With PET-MAD-S 1.6 (machine-learned potential), we obtain for tetragonal Sn3Sb5 (P4mm, tetragonal) a shear modulus (VRH average) of 17.60 GPa and a Young's modulus E in the Hill approximation of 45.48 GPa.

With PBE+U, we obtain for hexagonal GdCo6Ni3As5 (P63/mmc, hexagonal) a max. atomic spin moment ms of 6.940 μ_B.

Calculations on hexagonal tin carbide (P63mc, hexagonal) (uniaxially strained by -2.4% along [1-100]) with rSCAN yield a calculated E_gap of 1.1 eV.

With PW91, we obtain for a 2D sheet of NbWS2Se2 a density of states N(E) averaged over approximately EF ± 0.2 eV of 0.590 states/eV per atom.

With LDA, we obtain for cubic Lu2CdS4 (Fd-3m, cubic) an average electron effective mass of 0.20 m0.

Calculations on orthorhombic ZrTi2VSi4 (Pmmm, orthorhombic) (pressure: 6 GPa) with r2SCAN yield a density of states N(E) averaged over approximately EF ± 0.2 eV of 0.521 states/eV per atom.

With LDA, we obtain for cubic MnCrGa2 (Fm-3m, cubic) a net magnetization of 1.0 μ_B/atom.

Calculations on a 2D sheet of NbSnS4 with PBE yield a work function Φ of 5.6 eV.

With r2SCAN, we obtain for hexagonal SiSn (P63mc, hexagonal) a calculated min. direct gap of 0.449 eV.

With SevenNet-l3i5 (machine-learned potential), we obtain for cubic Zn2HfZrO6 (Fm-3m, cubic) a formation energy of -1.9 eV/atom.

Calculations on indium antimonide (uniaxially strained by +0.8% along [111]) with PBEsol yield an a of 6.532 Å, a theoretical density of 5.639 g/cm3, an average nearest-neighbour interatomic distance of 2.826 Å, a d_min(In–first shell) of 2.826 Å, a longest center-to-vertex distance in the In coordination polyhedron of 2.834 Å and a mean transverse strain ε_trans of -0.194 %. Experiment gives unstrained InSb (F-43m) a density of 5.76 g/cm³ (solid at its melting point). Experiment gives unstrained InSb (cubic, F-43m) a = 6.48 Å.

With PBE+D2, we obtain for Al4TeSe2S (P3m1) (+0.75% biaxial strain in the (0001) plane) an average volume per atom of 25 Å3/atom.